Mg2Cu (Fddd), with a the shortest axis and c the longest; LAK (remark: not checked against measurements); ballistic conductance per unit area across the (001) plane: 0.468 ×10¹⁵ S/m²; ballistic conductance per unit area across the (100) plane: 0.581 ×10¹⁵ S/m²; ballistic conductance per unit area across the (010) plane: 0.518 ×10¹⁵ S/m²; ballistic conductance per unit area across the (110) plane: 0.559 ×10¹⁵ S/m²; ballistic conductance per unit area across the (101) plane: 0.575 ×10¹⁵ S/m²; ballistic conductance per unit area across the (011) plane: 0.504 ×10¹⁵ S/m²
SnHgCa (P6$_3$mc, hexagonal), r2SCAN-optimized geometry; r²SCAN + spin-orbit coupling; ballistic conductance per unit area across the (0001) plane: 0.0454 ×10¹⁵ S/m²; ballistic conductance per unit area across the (10$\bar{1}$0) plane: 0.0728 ×10¹⁵ S/m²; ballistic conductance per unit area across the (11$\bar{2}$0) plane: 0.0734 ×10¹⁵ S/m²; ballistic conductance per unit area across the (10$\bar{1}$1) plane: 0.0684 ×10¹⁵ S/m²
W3NiB3 (Cmcm), r2SCAN structure, axes a < b < c; r2SCAN; ballistic conductance per unit area across the (001) plane: 0.475 ×10¹⁵ S/m²; ballistic conductance per unit area across the (100) plane: 0.477 ×10¹⁵ S/m²; ballistic conductance per unit area across the (010) plane: 0.537 ×10¹⁵ S/m²; ballistic conductance per unit area across the (110) plane: 0.490 ×10¹⁵ S/m²; ballistic conductance per unit area across the (101) plane: 0.478 ×10¹⁵ S/m²; ballistic conductance per unit area across the (011) plane: 0.539 ×10¹⁵ S/m²
C15 YAl$_2$; PBEsol (remark: not checked against measurements); ballistic conductance per unit area across the (001) plane: 0.436 ×10¹⁵ S/m²; ballistic conductance per unit area across the (110) plane: 0.444 ×10¹⁵ S/m²; ballistic conductance per unit area across the (111) plane: 0.436 ×10¹⁵ S/m²; average Sharvin conductance per unit area over all plane orientations: 0.443 ×10¹⁵ S/m²
Co$_2$LaB$_2$ (I4/mmm, tetragonal), r2SCAN-optimized geometry; r²SCAN + spin-orbit coupling; ballistic conductance per unit area across the (001) plane: 0.569 ×10¹⁵ S/m²; ballistic conductance per unit area across the (100) plane: 0.463 ×10¹⁵ S/m²; ballistic conductance per unit area across the (110) plane: 0.482 ×10¹⁵ S/m²; ballistic conductance per unit area across the (101) plane: 0.476 ×10¹⁵ S/m²; ballistic conductance per unit area across the (111) plane: 0.491 ×10¹⁵ S/m²
InPdSr (Pnma, orthorhombic), r2SCAN-relaxed structure, b < a < c; r2SCAN; ballistic conductance per unit area across the (111) plane: 0.458 ×10¹⁵ S/m²
In$_2$RhLi (Fm$\bar{3}$m, cubic); r²SCAN + spin-orbit coupling (remark: not checked against measurements); ballistic conductance per unit area across the (001) plane: 0.792 ×10¹⁵ S/m²; ballistic conductance per unit area across the (110) plane: 0.762 ×10¹⁵ S/m²; ballistic conductance per unit area across the (111) plane: 0.795 ×10¹⁵ S/m²; average Sharvin conductance per unit area over all plane orientations: 0.782 ×10¹⁵ S/m²
Ta$_3$SnS$_6$ (P6$_3$/mcm, hexagonal), r2SCAN-optimized geometry; r2SCAN; ballistic conductance per unit area across the (0001) plane: 0.0559 ×10¹⁵ S/m²; ballistic conductance per unit area across the (10$\bar{1}$0) plane: 0.249 ×10¹⁵ S/m²; ballistic conductance per unit area across the (11$\bar{2}$0) plane: 0.250 ×10¹⁵ S/m²; ballistic conductance per unit area across the (10$\bar{1}$1) plane: 0.236 ×10¹⁵ S/m²
half-Heusler BiNiMg (F$\bar{4}$3m, cubic), r2SCAN-optimized geometry; PBEsol; ballistic conductance per unit area across the (001) plane: 0.654 ×10¹⁵ S/m²; ballistic conductance per unit area across the (110) plane: 0.646 ×10¹⁵ S/m²; ballistic conductance per unit area across the (111) plane: 0.670 ×10¹⁵ S/m²
Mg3Hg (P63/mmc), r2SCAN structure; PBEsol; ballistic conductance per unit area across the (0001) plane: 0.368 ×10¹⁵ S/m²; ballistic conductance per unit area across the (10$\bar{1}$0) plane: 0.469 ×10¹⁵ S/m²; ballistic conductance per unit area across the (11$\bar{2}$0) plane: 0.471 ×10¹⁵ S/m²; ballistic conductance per unit area across the (10$\bar{1}$1) plane: 0.448 ×10¹⁵ S/m²
silver subfluoride (Ag$_2$F), r2SCAN-optimized geometry; PBEsol; ballistic conductance per unit area across the (0001) plane: 0.190 ×10¹⁵ S/m²; ballistic conductance per unit area across the (10$\bar{1}$0) plane: 0.387 ×10¹⁵ S/m²; ballistic conductance per unit area across the (11$\bar{2}$0) plane: 0.395 ×10¹⁵ S/m²; ballistic conductance per unit area across the (10$\bar{1}$1) plane: 0.366 ×10¹⁵ S/m²
TiNi2Cu (Pmmn), with the a axis shorter than b; TASK (remark: not checked against measurements); ballistic conductance per unit area across the (111) plane: 0.629 ×10¹⁵ S/m²; average Sharvin conductance per unit area over all plane orientations: 0.636 ×10¹⁵ S/m²